Computed values

formula, symmetry, method, result
TlIn4Br5, Immm, r²SCAN+rVV10, volume 35.3 Å³/atom
monoclinic Ba₅Pb₃Cl, "C2/m, monoclinic", r2SCAN, "electrons per atom (filled shells, Cl 3p) 5.8; band centre from the Fermi level (filled shells, Cl 3p) -5.97 eV"
orthorhombic Y₆IrZn₅, "Cmmm, orthorhombic", r2SCAN, volume 22.0 Å³/atom
Sc2CuZn5, Cmcm, r2SCAN, field gradient Vzz (Cu) 3.22 ×10²¹ V/m²; field gradient's asymmetry (Cu) 0.60; quadrupole coupling size (Cu) 17.1 MHz; highest NQR line (Cu) 9.06 MHz
monoclinic TlAgI₃, "P2₁/m, monoclinic", r²SCAN+rVV10, absorption of a small sphere in water (400 to 700 nm) 6.8 μm²/μm³; absorption of a small sphere in water (700 to 1350 nm) 14 μm²/μm³
trigonal Ca₉O₂F₁₄, "P3̄, trigonal", r2SCAN, field gradient Vzz (O) 0.49 ×10²¹ V/m²; field gradient's asymmetry (O) 0.00; quadrupole coupling size (O) 0.306 MHz; highest NQR line (O) 0.092 MHz
TaNb2Te4S2, P3m1, r²SCAN+rVV10, net magnetic moment 0.07 μB/atom
orthorhombic YCu₆Al₅, "Fddd, orthorhombic", r2SCAN, reflectance (450 nm) 58 %; reflectance (550 nm) 59 %; reflectance (633 nm) 58 %; reflectance (650 nm) 59 %
orthorhombic MoMnB₃, "Cmcm, orthorhombic", r2SCAN, absorption of a small sphere in water (400 to 700 nm) 14 μm²/μm³; absorption of a small sphere in water (700 to 1350 nm) 3.9 μm²/μm³
Tl2FePu3O12, C2/m, r²SCAN shifted to the HSE06 gap, theoretical onset above band gap 0.00 eV; onset of direct absorption at 10 per μm 2.30 eV; direct absorption at 589 nm 0.00 per μm; efficiency of an ideal solar cell 0.5 μm thick by direct absorption 20.2 %
hexagonal KPbP, "P6₃mc, hexagonal", r²SCAN+rVV10, electron density of states mass 0.18 m_e; effective density of conduction states at 300 K 2e+18 per cm³; distance to the next conduction band 0.41 eV; hole mass 0.53 m_e; hole density of states mass 1.7 m_e; effective density of valence states at 300 K 5.3e+19 per cm³
Rb3Ag2CaBr9, P-3m1, r²SCAN+rVV10, wavelength (dip in reflectance) 500 nm; reflectance (dip in reflectance) 0.0 %